Calculated properties

formula; system; functional; remark; isotropic HFCC of ²⁹Si [MHz]; anisotropic ²⁹Si hyperfine constant b (A∥ = a + 2b) [MHz]
diamond cubic Si; Zn interstitial defect, charge +1, spin 1/2, about Td symmetry, nucleus: Si with 4 Si at 2.36 Å, 7.08 Å from the atom with the most spin, mean of 4 alike; r²SCAN on HSE06 geometries; "probably depends on the cell's size; the isotropic part lacks core polarization"; -2.42; 0.01